{"compound": "*HCOOH → *CHOH + *O on PF3*-precovered Ru(0001), 2.9 PF3* nm⁻²", "system": "periodic surface cell of 1.02 square nanometres", "method": "harmonic transition-state theory on r2SCAN+rVV10//rev-vdW-DF2", "remark": "the same calculation in rev-vdW-DF2 missed its lab check on clean surfaces' barriers", "log10(k_f/s⁻¹) at 200 °C": 4.2, "log10(k_f/s⁻¹) at 300 °C": 5.5, "log10(k_f/s⁻¹) at 400 °C": 6.5}
{"compound": "Cl-adsorbed Au(100) (θ = 0.7 Cl/nm², initially adsorbate-free surface)", "system": "removal of one surface atom as Au(g), in-plane supercell area: 1.34 nm2", "method": "rev-vdW-DF2//r2SCAN+rVV10", "remark": "not checked against measurements; an upper bound", "energy of removal at the most favourable site found, using surface ligands where any are needed [eV]": 3.78}
{"compound": "single Rh adatom at an A step (with a square microfacet) of Pt(111)", "method": "transition-state theory on r2SCAN+rVV10 with PBEsol's prefactor", "remark": "this method missed its lab check on barriers; functionals disagree on its spin; the slab's magnetism may be an artefact", "single-path hop rate of a step-attached adatom along the step foot at 25 °C [s⁻¹]": 0.31, "single-path hop rate of a step-attached adatom along the step foot at 100 °C [s⁻¹]": 140, "single-path hop rate of a step-attached adatom along the step foot at 250 °C [s⁻¹]": 150000, "single-path hop rate of a step-attached adatom along the step foot at 400 °C [s⁻¹]": 7.2e+06}
{"compound": "SiH3(NMe2) adsorbed on bare Ag(111)", "system": "coverage 0.87 per nm², intact", "method": "r2SCAN+rVV10", "E_def,surf [eV]": 0.02, "deformation energy of the adsorbate [eV]": 0.06, "interaction energy between the deformed adsorbate and the deformed surface [eV]": -0.90, "dispersion component of the adsorption energy from the nonlocal correlation functional [eV]": -0.46}